Computed values

At the r2SCAN meta-GGA level, carrollite (copper cobalt sulfide) shows a spread of the superconducting gap over the Fermi surface in r2SCAN of 15 %, a coherence length without defects in r2SCAN of 105 nm, a London penetration depth without defects of 95 nm, a product of λ and the phonons' mean square energy in r2SCAN of 430 meV² and a logarithmic mean energy of the phonons that couple in r2SCAN of 22.0 meV.